## monoclinic HfO₂(001) hydroxylated to 7.6 bridged OH groups/nm², surface Hf atom (bonded to 6 O, and to F of the adsorbate; 1.0 Å below the adsorbate-free surface's top heavy atom) beside reacted HF (split into F (on Hf) and H (on O)), coverage 0.95 × 10¹⁴ cm⁻²
HSE06 ΔSCF on r2SCAN+rVV10 geometries results
remark: its lab check passed, but had no case like this; other products may be lower; less sure for a transition metal in a compound
Hf 4f7/2 core-level shift with respect to the substrate line: 0.46 eV